| Compound | Symmetry | measured | Method | Result |
|---|---|---|---|---|
| NiBBi | C2/m | - | r2SCAN+rVV10 | formation energy 0.04 eV/atom |
| beryllium oxide | Pa-3, #205 | BeO (wurtzite, P63mc): band gap = 10.63 eV (77 K, direct) | DD-r2SCANH | calculated band gap 9.41 eV |
| Mn4Fe3Ga2 | P-1 | - | DFT (r2SCAN) | magnetic moment 0.00 μB/atom |
| Nd2NiPtO6 | P21/c, #14 | - | DFT (r2SCAN) | formation energy -2.34 eV/atom |